First-principles data

Calculations on Br substituting for Se (site 2 of 3) in Cd4Se3Te (space group Cm) (1 in 12) with LDA (remark: doubtful: it includes the strain energy of another functional's geometry) yield a substitution energy of 0.2 eV.